Computed values

Formula  Space group  System  Method  Calculated energy band gap [eV]
Hf3Ta3GeSi2  P-62m  -  r2SCAN+SOC  0.00
TiPt2Se4Te2  Cm  on the lattice of ZrPt2Se4Te2  HSE06+D3(BJ)  0.32